## baddeleyite-type HfO2, lanthanum at the hafnium position complexed with tantalum at the hafnium position, charge +1, spin 1/2, about C1 symmetry, nucleus: La with 7 O at 2.29 to 2.42 Å, part of the defect, 2.35 Å from the atom with the most spin
DFT-HSE06 results
remark: the isotropic part lacks core polarization
principal ¹³⁹La hyperfine value (smallest in size): 83.1 MHz
principal ¹³⁹La hyperfine value (middle in size): 83.8 MHz
principal ¹³⁹La hyperfine value (largest in size): 201 MHz

## hexagonal La2O3 in P-3m1, No. 164, aluminum at the lanthanum position complexed with the oxygen self-interstitial, charge +1, spin 1/2, about C1 symmetry, nucleus: La with 7 O at 2.34 to 2.72 Å, 4.79 Å from the atom with the most spin
DFT-HSE06 results
remark: the isotropic part lacks core polarization
principal ¹³⁹La hyperfine value (smallest in size): 13.1 MHz
principal ¹³⁹La hyperfine value (middle in size): 13.1 MHz
principal ¹³⁹La hyperfine value (largest in size): 24.1 MHz

## monoclinic ZrO2 in P21/c, F on O's site next to La on Zr's site, charge +1, spin 1/2, on the O site with 3 Zr at a mean 2.09 Å, about C1 symmetry, nucleus: La with 6 O at 2.29 to 2.44 Å and 1 F at 2.32 Å, part of the defect, 2.36 Å from the atom with the most spin
DFT-HSE06 results
remark: a lower, rearranged state exists; the isotropic part lacks core polarization
principal ¹³⁹La hyperfine value (smallest in size): 77.5 MHz
principal ¹³⁹La hyperfine value (middle in size): 78.1 MHz
principal ¹³⁹La hyperfine value (largest in size): 194 MHz